Compound; Case; Theory; Remark; Internuclear distance of the sulfur-oxygen bond [Å]; Adsorbate–surface S–Ta bond length [Å]; Height h above the top non-H atom of the adsorbate-free slab [Å]
distorted cubic TaN(100) without adsorbates; "S atom (in OS; bonded to O, and to Ta of the surface) of reacted SOCl2 (split into OS (on Ta) and 2 × Cl (on Ta)), coverage 0.65 × 10¹⁴ cm⁻²"; r2SCAN+rVV10; "the thin slab distorts; the surface is metastable, as it has a lower form; other products may be lower"; 1.68; 2.44; 1.8